Computed values

Q: What does r2SCAN+U give for Ge1 Li2 O5 V1 (P4/nmm, tetragonal)?
A: The calculated Eg^dir is 2.14 eV.

Task: estimate the HSE06 hybrid DFT result for BiInO3 (R-3).
Answer: calculated Eg^dir 2.84 eV